DFT results

According to HSE06, a Si dangling bond (backed by three Si, a centre of the Pb family) with added O near the interface of (001) silicon with a Si₄O₅N₂ overlayer (0.9 Å into the Si from interface 1) (remark: one site in one model; the passivant also bonds to other atoms; its rebonding leaves an atom further out short of a bond; this method missed its lab check) has a 29Si isotropic hyperfine interaction at the main spin-bearing atom, charge state 0 of -316.3 MHz.